Crystal & Space group & System & Functional & Remark & Result \\
\hline
WRh$_3$ & P6$_3$/mmc & Sr$_{\mathrm{Rh}}$ defect, 16.7% Sr substitution & AM05 & - & D(E) averaged from about 0.4 eV below to about 0.4 eV above E$_F$ 0.718 states/eV per atom \\
NiAu2Zn2 & C2/m & (001) surface, 5.3 Å film & r2SCAN & - & calculated energy gap 0.00 eV \\
SrNi2Ga2 & - & (101) film, about 12 Å thick (on the ordered crystal's own axes), with Al for the outermost Ga & HSE06 & - & D(E) averaged from about 0.2 eV below to about 0.2 eV above E$_F$ 0.397 states/eV per atom \\
MgRh$_2$PdB & P2/m & Li$_{\mathrm{Pd}}$ defect, site fraction 1/6 & r²SCAN+SOC & doubtful: it includes the strain energy of another functional's geometry & substitution energy E$_{sub}$ -0.02 eV \\